Simulation summary

The reaction O-H* + Ru(cymene)(chd) → O-Ru(chd)(cymene·H)* (Ru(cymene)(chd) = (1,3-cyclohexadiene)(p-cymene)ruthenium) on TiN(111), with a full layer of O in the places of the next N, and H on one O in three (0.93 nm² cell) was studied in RPBE//r2SCAN+rVV10 (remark: r2SCAN+rVV10 missed its lab check on barriers; from a constrained structure, not a true saddle), where its TS energy relative to separated reactants equals 2.31 eV.
Within transition-state theory on ωB97M-V//r2SCAN+rVV10, HfCl4 adsorbed on a full inhibitor layer of pivalic acid (bound by tBuCOOH + OH* → C5H9O2* + H2O; 3.3 per nm²) on amorphous HfO2 surface with an OH density of 6.7 nm⁻² (surface cell area 1.19 nm²) (remark: not checked against measurements; it binds more strongly between the inhibitors; one patch of a glass that a learned potential made; rates may be too high at low temperature; with estimated vibrations) is found to have a log10 of the first-order rate constant for molecular desorption in s⁻¹ at 150 °C of 11.4, a log10 of the first-order rate constant for molecular desorption in s⁻¹ at 250 °C of 12.4 and a log10 of the first-order rate constant for molecular desorption in s⁻¹ at 350 °C of 13.0.
Within r2SCAN+rVV10, H2 adsorbed on amorphous SiO2 at 4.1 OH per nm² with surface O-WCl4* formed via O-H* + WCl5 → O-WCl4* + HCl (surface cell area 1.45 nm²) (remark: one patch of a glass that a learned potential made; the precursor's own reaction is doubtful; the slab has a lower form) is found to have a d_min(H_molecule–Cl_surface) of 3.14 Å and a Bader net charge of the adsorbate of 0.00 e.
The reaction Hf(NMe2)4 → C8H23HfN4* + H* (by C-H scission; Hf(NMe2)4 = tetrakis(dimethylamido)hafnium) at a full inhibitor layer of benzoic acid (bound by PhCOOH → C7H5O2* + ½ H2; 2.0 per nm²) on clean W(110) surface (surface cell area 1.48 nm²) was studied in rev-vdW-DF2//r2SCAN+rVV10 (remark: not checked against measurements), where its TS energy relative to separated reactants equals 0.13 eV, its ETS − EIS, with the adsorbed state as initial state (IS) equals 0.89 eV, its TS energy on the inhibited surface relative to that on the uninhibited surface, each at its best site equals 3.17 eV and its reaction energy from the separated reactants to the adsorbed products equals -0.72 eV.
The reaction Ru(tmm)(CO)3 → Ru(tmm)(CO)2* + CO* (Ru(tmm)(CO)3 = tricarbonyl(trimethylenemethane)ruthenium) at a full inhibitor layer of butylsilane (bound by SiH3(nBu) → SiC4H10* + H2; 6.3 per nm²), less one molecule per cell, on clean Ru(0001) surface (A = 1.57 nm², P = 10 Pa) was studied in transition-state theory on optB88-vdW//r2SCAN+rVV10 (remark: not checked against measurements; a higher saddle may lie on the way; a spectator ligand has slipped on or left its metal; from a constrained structure, not a true saddle; other bonds change too; the inhibitors move aside, over an unknown barrier; the reference layer relaxed to a lower form; with estimated vibrations), where its Arrhenius parameter Ea for the rate constant from the adsorbed state at 250 °C equals 3.40 eV, its common logarithm of the forward reaction rate coefficient (per second, from the adsorbed state) at 250 °C equals -20.3, its decadic logarithm of the reverse reaction rate constant, k in s⁻¹, at 250 °C equals 10.4 and its log10 of forward reaction events per site per second at 250 °C, disregarding the reverse reaction equals -29.2.